crystal	space group	case	functional	remark	result
a Si vacancy near the interface of Si4O5N2 on Si(001)	-	7.7 Å into the Si from interface 1, at a site bonded to 4 Si	HSE06	one site in one model	M_tot (spin) for charge state -1 1 μB; minimum Si–Si distance across the vacancy (q = -1) 2.70 angstrom; max. Hirshfeld spin per atom (Si, q = -1) 0.24 μB
fluorine-passivated wurtzite ZnO(10-10) with 11.9 fluorine atoms per nm²	-	ligand transfer F* + Al(CH3)2(OCH3) → OCH3* + AlF(CH3)2, which hands OCH3 to a top Zn atom (originally bonded to 4 F and 1 O), 1.34 nm² cell	rev-vdW-DF2//r2SCAN+rVV10	not checked against measurements; other bonds change too; the surface is metastable, as it has a lower form	reaction energy ΔE = E(separated products) − E(separated reactants) -0.67 eV; ΔE_rxn (separated reactants → adsorbed products, before desorption) -2.04 eV; E_des(product) 1.37 eV
SrZrO3 (perovskite, 8 f.u. cell, 6 Sn in place of Zr)	-	one quasi-random cell, stress-free, space group P21/m	HSE06 on r2SCAN+rVV10 geometries	not checked against measurements	calculated energy band gap 4.3 eV
pristine TiN(100) surface	-	reaction SiH2I2 → SiH2I* + I* (dissociative adsorption), 1.16 nm² cell	rev-vdW-DF2//r2SCAN+rVV10	not checked against measurements; its electronic state is in doubt	adsorption energy before reaction (negative if bound) -2.18 eV; energy change on going from the separated reactants to the product -2.14 eV
product complex of the gas-phase ligand exchange Ni(CH2CHCH2)Cp + SiH(CH3)3 → NiHCp + Si(CH2CHCH2)(CH3)3	-	singlet	PBE0-D3(BJ)//ωB97X-D3(BJ)	not checked against measurements	enthalpy change from the free reactants at 298 K -21.9 kJ mol⁻¹
near-interfacial V_In defect containing 2 added H atoms, a-HfO2 on a-In2O3	-	0.8 Å into the amorphous In2O3 from interface 1	HISS	one site in one model; the carrier is trapped on other atoms nearby; not checked against measurements	energy required to remove 2 H as free atoms, with the charge staying at 0 9.46 eV
the gas-phase dissociative ionization e⁻ + LaH(OEt)2 → La(OEt)2 + H⁺ + 2 e⁻	-	-	PBE0-D3(BJ)//ωB97X-D3(BJ)	not checked against measurements	thermodynamic threshold (T = 0 K) 16.28 eV
isolated slab with 6 metal-atom layers built from bulk ferroelectric Pca21 ZrO2 in the (100) orientation	-	polar axis c, 1×2 cell, bare, doped with 1 N for O and 1 F for O per 51 Å² cell, dopants in the second cation layer	r2SCAN+rVV10	this method missed its lab check; the doped film is only metastable; the doped film is only metastable with the dopants in the middle	dopant E_seg vs. mid-film position (favorable if negative) -0.112 eV per N
amorphous In-Ga oxide (In:Ga = 1:2)	-	O atom (bonded to 1 In and 2 Ga; 2.58 Å from the defect) at an O vacancy (charge +2; the missing O was bonded to 2 Ga; nearest metals Ga at 2.2 Å, Ga at 2.7 Å, Ga at 2.9 Å, In at 3.4 Å and In at 3.5 Å)	LAK on r2SCAN geometries	such values missed their lab check; a learned potential made the glass	¹⁷O quadrupolar coupling constant C_Q 4.95 MHz
adsorbed SiH3SiHSiH3 on the silicon-terminated (10-12) surface of TaSi2 already bearing 7.9 CH3 per square nanometer	-	1.53 nm² cell	RPBE//rev-vdW-DF2	the same calculation in rev-vdW-DF2 missed its lab check on clean surfaces; the surface itself rearranges; the layer rearranges into a higher form than its reference, and a lower one may exist; an adsorbed state may be short-lived; an adsorbate has partly split; the layer has a lower arrangement that the search missed	change in adsorption energy relative to the clean surface (positive = weaker binding) 2.05 eV
3C-SiC	F-43m	hydrogen in an interstitial position neighboring carbon on the silicon site, 3C polytype, charge 0, C3v symmetry, local vibrational mode: the 5th highest of 5, mostly of atoms other than the defect's H and C, in a phonon gap	r²SCAN	its lab check passed, but had no case like this	harmonic frequency shift on replacing the defect's hydrogen with deuterium -13.0 cm^-1; ratio of harmonic wavenumbers before and after replacing the H atom in the defect with deuterium 1.020; harmonic vibrational frequency shift on substituting ¹³C for the defect's ¹²C -1.0 cm^-1
additional yttrium atom in the amorphous LaAlO3 matrix	-	charge +2, mean over cells' lowest sites	r²SCAN	this method missed its lab check; a learned potential made the glass; charge or spin leaves the guest in some cells	distance between Y and the closest atom 2.16 angstrom
monoclinic BiSbTe3	P2/m	tantalum in an interstitial position, an ordered alloy	r2SCAN+rVV10	the spin is unsure; a lower state may be missing; this charge state isn't settled	local magnetic moment on the Ta atom in charge state +2, within its PAW sphere 0.51 μB; local magnetic moment on the Ta atom in charge state +1, within its PAW sphere 0.86 μB
α-cristobalite SiO2(101) at a single-silanol coverage of 4.9 groups/nm²	-	etch step (*O)3Si(CH3) + HF(g) + H2O(g) → (*O)3SiF + CH4(g) + H2O(g) (HF replacing CH3, with H2O as the proton's relay), 1.63 nm² cell	r2SCAN+rVV10	not checked against measurements	combined adsorption energy E_ads of both molecules in the pre-reaction complex (negative if favourable) -1.42 eV; reaction energy ΔE at the most favourable site found (isolated reactants to isolated products) -1.51 eV
hydrogen ad-atom on a free-standing TiS3 sheet one layer thick	-	-	HSE06	the same atoms are lower as another defect; such sites, shapes and spins missed their lab check	perpendicular height of the H atom above the sheet's outermost atomic plane for q = 0 1.61 angstrom; net atomic charge of H from Bader analysis, charge state 0 0.03 e; net spin magnetic moment (q = -1) 0.0 μB; separation between the H atom and its closest neighbour, S, for q = -1 1.34 angstrom; perpendicular height of the H atom above the sheet's outermost atomic plane for q = -1 1.08 angstrom; net atomic charge of H from Bader analysis, charge state -1 0.01 e
GaP	-	substitutional zirconium impurity at the gallium site, net spin 0 μB at charge +1 and 1 μB at charge 0	HSE06	such barriers missed their lab check, and real ones can be far lower	Marcus barrier for electron capture in charge state +1 1.76 eV